According to r2SCAN molecular dynamics, one impact of a neutral 25 eV C atom on bare Si(100)-p(2×2) surface with asymmetric dimers (incidence along the surface normal, impact parameter 1.79 Å with respect to first-layer Si and 0.84 Å with respect to Si at 1.4 Å depth, surface temperature 0 K, depth counted downward from the top host atom) (remark: one trajectory, not a mean) has a distance from the projectile to its nearest atom (at 18.4 fs) of 1.21 Å, a distance from the projectile to its nearest atom (at 19 fs) of 1.21 Å, a distance from the projectile to its nearest atom (at 39.3 fs) of 1.36 Å, a distance from the projectile to its nearest atom (at 71.4 fs) of 1.71 Å, a distance from the projectile to its nearest atom (at 163.8 fs) of 1.56 Å and a distance from the projectile to its nearest atom (at 286.3 fs) of 1.87 Å. At the r2SCAN molecular dynamics level, one impact of a neutral 25 eV Ar atom on amorphous Al2O3 bearing F, in a rearranged configuration (incident along the surface normal, impact point 0.1 Å from the centre of the widest gap among the topmost atoms, path 0.39 Å from Al at 1.4 Å below the top and 1.55 Å from O at 0.9 Å below the top, substrate at 0 K, depths relative to the highest host atom, positive downward) (remark: one trajectory, not a mean; a learned potential made the glass) shows a distance from the projectile to its nearest atom (at 1.2 fs) of 3.70 Å, a distance from the projectile to its nearest atom (at 7.1 fs) of 3.13 Å, a distance from the projectile to its nearest atom (at 13 fs) of 2.57 Å, a distance from the projectile to its nearest atom (at 19 fs) of 1.94 Å, a distance from the projectile to its nearest atom (at 25.2 fs) of 1.52 Å and a distance from the projectile to its nearest atom (at 28.2 fs) of 1.57 Å. According to r2SCAN molecular dynamics, one impact of a neutral 5 eV O atom on rearranged a-Si3N4 + F + NH system (at normal incidence onto a 0 K slab, aimed 0.1 Å from the highest Si, flight line 0.69 Å from F (0.6 Å above the top) and 0.10 Å from Si (0.8 Å below the top), depth below the top host atom, heights above it negative) (remark: one trajectory, not a mean; a learned potential made the glass) has a distance from the projectile to its nearest atom (at 67.2 fs) of 1.24 Å, a distance from the projectile to its nearest atom (at 70.2 fs) of 1.34 Å, a distance from the projectile to its nearest atom (at 121.2 fs) of 1.71 Å, a distance from the projectile to its nearest atom (at 143.7 fs) of 1.48 Å, a distance from the projectile to its nearest atom (at 181.2 fs) of 1.53 Å and a distance from the projectile to its nearest atom (at 257.7 fs) of 1.51 Å. According to r2SCAN molecular dynamics, one impact of a neutral 50 eV Ar atom on bare MgO(100) (incident along the normal, on a line that passes 0.62 Å from O at the top and 1.48 Å from Mg at the top, slab at 0 K, depths below the host's highest atom, negative above it) (remark: one trajectory, not a mean) has a distance from the projectile to its nearest atom (at 24.6 fs) of 1.64 Å, a distance from the projectile to its nearest atom (at 33.9 fs) of 2.11 Å, a distance from the projectile to its nearest atom (at 88.4 fs) of 2.43 Å, a distance from the projectile to its nearest atom (at 148.2 fs) of 2.40 Å, a distance from the projectile to its nearest atom (at 192.1 fs) of 2.95 Å and a distance from the projectile to its nearest atom (at 264.1 fs) of 4.28 Å. At the r2SCAN molecular dynamics level, one impact of a neutral 25 eV H atom on bare α-quartz SiO2(0001), closed by siloxane bridges (incident along the normal, aimed at a point 0.1 Å from the highest Si atom, on a line that passes 1.57 Å from O at the top and 1.51 Å from O 0.1 Å below the top, slab at 0 K, depths below the host's highest atom, negative above it) (remark: the pseudopotentials make the closest collision's repulsion too low; one trajectory, not a mean) shows a distance from the projectile to its nearest atom (at 0.1 fs) of 2.87 Å, a distance from the projectile to its nearest atom (at 1 fs) of 2.37 Å, a distance from the projectile to its nearest atom (at 2 fs) of 1.79 Å, a distance from the projectile to its nearest atom (at 2.9 fs) of 1.18 Å, a distance from the projectile to its nearest atom (at 4.1 fs) of 0.71 Å and a distance from the projectile to its nearest atom (at 4.6 fs) of 0.87 Å.